DFT results

formula	case	theory	remark	energy to desorb the gaseous product [eV]
α-cristobalite SiO$_2$(101) with 4.9 single Si-OH groups per nm²	etch step (*O)3SiF + HF(g) + HF(g) → (*O)2SiF2 + *OH + HF(g) (HF breaking the Si-O back bond, with a second HF as the proton's relay), simulation cell with a 1.63 nm² cross-section parallel to the surface	r2SCAN+rVV10	not checked against measurements; a better way to the gas may need less	0.42